double perovskite La₂MgGeO₆ | HSE06 | calculated band gap 6.00 eV
zinc-blende magnesium monosulfide, N_{S} | the study of a defect (r2SCAN, along one configuration coordinate) | width of the defect's emission band at half its height, at 300 K 0.56 eV | defect's Huang-Rhys factor 21.3
AuGa (Pnma, No. 62), (011) slab | r2SCAN (remark: on (011), nearest to Ga) | energy of CO2's fragments side by side in r2SCAN 0.94 eV
Lu₂WO₆ (P2/c, No. 13), (100) slab | r2SCAN | surface energy 1.26 J/m2
Ra₄Ge₂O (P2₁/m, No. 11) | r2SCAN | magnetic moment 0.00 μB/atom
InAlO₃ (P6₃/mmc, No. 194) | derived from HSE06, and from the study of doping limits (r2SCAN, against HSE06's band edges) | span between the two doping limits 3.95 eV
TiPt7 (I4/mmm) | r2SCAN | bulk modulus 260 GPa
IrZnIn (Pmmm), (111) surface | r2SCAN | work function 4.58 eV
NbSi (Cmcm, No. 63), (111) slab | r2SCAN | adsorption energy of H by r2SCAN 0.00 eV | adsorption energy of N by r2SCAN -0.78 eV | adsorption energy of H less that of N by r2SCAN 0.786 eV
MnZr₇Mo₈O₃₂ (P1, No. 1) | HSE06 (remark: the magnetic order is undecided) | largest atomic moment 4.27 μB | magnetisation 0.20 T | lead of parallel spins over the best other order -8 meV per magnetic atom
rock-salt tin monoarsenide | r2SCAN+rVV10 | formation energy -0.09 eV/atom
Al₂CTe (I-42d, No. 122) | r2SCAN | density 4.31 g/cm³ | energy above competing phases 106 meV/atom | cohesive energy 4.53 eV/atom
Cu₃Al (P4/nmm, No. 129), (001) slab | r2SCAN | work function 3.99 eV
CuPO₃ (R-3, No. 148) | r2SCAN | density 3.08 g/cm³ | energy above competing phases 73 meV/atom | cohesive energy 4.86 eV/atom
V₄MoMn (P4/mmm, No. 123) | r2SCAN | calculated band gap 0.00 eV
TlBC₄N₄ (thallium tetracyanoborate) (I4₁/a, No. 88) | HSE06 | calculated band gap 5.92 eV
YZrSb (I4/mmm, No. 139) | r2SCAN (remark: the magnetic order is undecided) | largest atomic moment 0.08 μB | magnetisation 0.05 T | size of the spin polarisation at Fermi level 23 % | lead of parallel spins over the best other order 0.0 meV per magnetic atom
CaAu (Cmcm), neutral Ca vacancy, Ca-rich | r2SCAN | formation energy 2.35 eV
Zr₃Zn₃N (Fd-3m, No. 227), (111) slab | r2SCAN | adsorption energy of whole H2 in r2SCAN -0.39 eV
Ti₅Nb₃ (Pmm2, No. 25), (001) slab | r2SCAN (remark: on the second side of (001), with the saddle 0.22 eV below the gas) | barrier to splitting gaseous H2 in r2SCAN 0 eV
NaGa₂Ge₂ (Imm2, No. 44) | r2SCAN+rVV10 | density 5.00 g/cm³ | cohesive energy 3.12 eV/atom | states at Fermi level 0.223 per eV per atom
Ti₃Nb₂B₆ (Cmmm, No. 65) | r2SCAN | density 5.77 g/cm³ | energy above competing phases 0 meV/atom | cohesive energy 6.75 eV/atom | states at Fermi level 0.30 per eV per atom
GeO₂ (germanium(IV) oxide) (P-31m, No. 162) | r2SCAN | bulk modulus 256 GPa [measured: GeO2 (amorphous): bulk modulus 24 GPa (adiabatic)]
Ba₈Ag₇SnTe₈F₈ (F222, No. 22), (011) slab | r2SCAN+rVV10 (remark: perhaps lowered by a distortion) | surface energy 0.59 J/m2
SrGe2 (P-3m1), (02-21) surface | r2SCAN | surface energy 0.70 J/m2
TiNF (Pmmn) | r2SCAN | electronic permittivity by r2SCAN 7.57
Nb₃Se₂ (I4/mmm, No. 139) | r2SCAN+D4 | bulk modulus 70 GPa
Nd₂MnN₃ (Immm, No. 71), (001) slab | r2SCAN | work function 2.87 eV
PbCN₂ (lead carbodiimide) (Pnma, No. 62) | r2SCAN+rVV10, without spin-orbit coupling, averaged at 300 K, over all directions | mean hole mass 0.89 mₑ
K₂AuBi (Cmcm, No. 63) | r2SCAN | volume 35.4 Å³/atom
BeP₂ (beryllium diphosphide) (C2/c, No. 15), (111) slab | r2SCAN | surface energy 0.95 J/m2
Cu₂MgSiSeS₃ (Cm, No. 8) | r2SCAN (remark: no self-trapped carrier was found) | hole self-trapping energy 0.00 eV